A N substitutional on S in TaSnS2Se2 (P-3m1) (1 of 8 replaced) was studied in OFR2, where its DOS near EF (about ±0.4 eV) equals 0.369 states/eV per atom. the (100) La2NiGaSi2 surface (Imm2) (8.3 Å thick layer) was studied in vdW-DF3-opt1 (remark: doubtful: it includes the strain energy of another functional's geometry), where its E_surf equals 1.43 J/m2. The (001) surface of SrLaSi3 (Cmcm) (14.1 Å film) was studied in hybrid DFT (HSE06), where its computed band-gap energy equals 0.00 eV. the (101) MnAl surface (P4/mmm) (12.8 Å thick layer) was studied in WC, where its magnetization M equals 1.19 μ_B/atom. Within DFT (r2SCAN), W substituting for Mo in SrMo6Se8 (R-3) (1 in 12) is found to have a substitution energy of 0.52 eV. Within hybrid DFT (HSE06), Ag2Al3 (P-3m1) is found to have a computed band-gap energy of 0.00 eV. La3Pt3Ni (Imm2) was studied in DFT-PBEsol (remark: without LO-TO splitting), where its highest Γ-point phonon frequency equals 224 1/cm. Mn4FeCo3Al4 (I4mm) was studied in DFT-PBEsol, where its DOS near EF (about ±0.4 eV) equals 0.735 states/eV per atom, its electron spin polarization in an energy window around EF equals -6.93 %, its polycrystalline shear modulus in the Voigt-Reuss-Hill approximation equals 118.0 GPa, its VRH-averaged elastic modulus E equals 296.3 GPa, its ω_max(Γ) of the simulation cell equals 397.0 1/cm and its maximum site-projected spin moment equals 2.264 μB.